r²SCAN+rVV10 gives a C atom (bonded to 3 H and N; one of 6 alike) of intact adsorbed SiH(NMe2)3 on bare Cu(111) (coverage 1.14 per nm²) a minimum C–H bond length of 1.09 Å, a longest C-H bond distance of 1.11 Å, an interatomic distance between bonded C and N atoms of 1.45 Å and a Δz above the uppermost heavy atom of the adsorbate-free surface of 3.2 Å.